{"formula": "InOBr", "sg": "#59", "xc": "vdW-DF-cx", "volume [Å3/atom]": 21.7}
{"formula": "Si: silicon with 2 Cu and 1 H added, and 1 Si removed, in charge state +1, structure 48c543", "xc": "Our DFT code (PBEsol)", "energy change from the start [eV]": -1.11}
{"formula": "BAs doped to 10^19.3 cm⁻³ with beryllium, grown at 750 °C in 10^−2 bar of hydrogen with the anion chemical potential a fraction 1 of the way from the anion-poor to the anion-rich limit, and subsequently annealed at 750 °C", "xc": "VASP (PBEsol)", "log₁₀ of the hole density in cm⁻³": 19.30, "acceptor ionization energy EA [eV]": 0.0454, "supersaturation (μ − μ_sat) [eV]": -0.109}
{"formula": "Hf2PdH2", "sg": "#139", "xc": "r2SCAN", "formation energy [eV/atom]": -0.55}
{"formula": "GaP with 3×10¹⁵ cm⁻³ Mg at +0.6% strain", "xc": "VASP (r2SCAN)", "remark": "the next with an even envelope", "energy splitting to the next level [meV]": 33.3}
{"formula": "Na7Lu8AuS16", "sg": "#5", "xc": "r2SCAN", "volume [Å3/atom]": 22.0}
{"formula": "TlPb2BrCl6", "sg": "P21/m", "xc": "r2SCAN+rVV10", "magnetization M [μ_B/atom]": 0.00}
{"formula": "MgHfN2", "sg": "#166", "xc": "r2SCAN", "magnetization M [μ_B/atom]": 0.00}